Computed values

Task: estimate the PET-OMat-S (machine-learned potential) result for the (001) surface of CoWP (space group Pnma) (6.7 Å film).
Answer: surface energy 2.4 J/m2

Q: What does BLYP give for the (11-20) surface of NaNbO3 (space group R3c) (11.0 Å film) (remark: doubtful: it includes the strain energy of another functional's geometry)?
A: The surface energy is 0.7 J/m2.

Task: estimate the DFT (LDA) result for the (010) orthorhombic Fe3CoPdNi surface (space group Amm2) (film 7.3 angstroms in thickness) (remark: doubtful: it includes the strain energy of another functional's geometry).
Answer: surface energy 3.0 J/m2

Task: estimate the PET-OMat-S (machine-learned potential) result for the (111) surface of Ta (space group Im-3m) (6.6 Å film).
Answer: surface energy 2.6 J/m2
Experiment gives Ta (Im-3m) a mean surface energy of 2.5 J/m² (at the melting point).